| formula | space group | case | theory | remark | result |
|---|---|---|---|---|---|
| CrHfCN | I-4m2 | - | HSE12s | - | DOS within ~0.4 eV of EF 0.095 states/eV per atom; spin polarization near EF 17.87 %; max. atomic spin moment ms 2.702 μ_B |
| Mg3HfTi2Ag6 | Cmmm | +2% uniaxial strain along [100] | r2SCAN meta-GGA | - | DOS within ~0.4 eV of EF 0.575 states/eV per atom; spin polarization near EF 17.43 %; max. atomic spin moment ms 1.099 μ_B; E_strained − E_unstrained 1.606 meV/atom; σ (uniaxial, tension positive) 1.538 GPa |
| VNiBi | P63/mmc | - | rMS-RPBEl | not the ground state | DOS within ~0.4 eV of EF 0.865 states/eV per atom; spin polarization near EF 13.73 %; max. atomic spin moment ms 1.719 μ_B |
| cubic TaRuCoGa | P-43m | - | r2SCAN meta-GGA | - | DOS within ~0.4 eV of EF 0.257 states/eV per atom; spin polarization near EF 89.11 %; max. atomic spin moment ms 1.188 μ_B |
| trigonal W3ZrS7Te | P3m1 | external pressure of 1 GPa | rev-vdW-DF2 | doubtful: the average over energy may be far from the value at the Fermi level itself, and can even change the other way | DOS within ~0.4 eV of EF 0.165 states/eV per atom |
| tetragonal CrCoPt6 | P4mm | - | r2SCAN meta-GGA | - | DOS within ~0.4 eV of EF 0.971 states/eV per atom; max. atomic spin moment ms 3.193 μ_B |
| orthorhombic Ti2FeIr2PdZnGa | I2_12_12_1 | ε_[100] = -2.4%, uniaxial | HSE06 hybrid DFT | - | DOS within ~0.4 eV of EF 0.305 states/eV per atom; spin polarization near EF 15.18 %; max. atomic spin moment ms 2.596 μ_B |
| tetragonal BaTa4S6 | P4/mmm | - | HSE06 hybrid DFT | - | DOS within ~0.4 eV of EF 0.189 states/eV per atom |
| trigonal Ni6PtGe4 | P3m1 | - | LAK | - | DOS within ~0.4 eV of EF 0.552 states/eV per atom |
| tetragonal Fe3B | I-42m | biaxially strained by -2.4% in the (100) plane | r2SCAN meta-GGA | - | DOS within ~0.4 eV of EF 0.555 states/eV per atom; spin polarization near EF -26.15 %; max. atomic spin moment ms 2.373 μ_B |
| cubic MnIn12 | Im-3 | - | DFT-LDA | - | DOS within ~0.4 eV of EF 0.536 states/eV per atom; spin polarization near EF -19.60 %; max. atomic spin moment ms 3.469 μ_B |
| orthorhombic Au4SnGeSb2 | Imma | Imma site ordering, fraction of unlike pairs = 62% | r2SCAN meta-GGA | - | DOS within ~0.4 eV of EF 0.410 states/eV per atom |